Calculations on C6H16F4N2Si [P21, no. 4] with r2SCAN+rVV10 yield a C44 of 11.4 GPa, a C55 of 4.1 GPa, a C66 of 5.9 GPa, a C15 of 2.8 GPa, a C25 of 2.2 GPa and a C35 of -2.7 GPa.
With r2SCAN+U, we obtain for Na2Ni2B12O21 [C2/c, no. 15] a C46 of 6.6 GPa.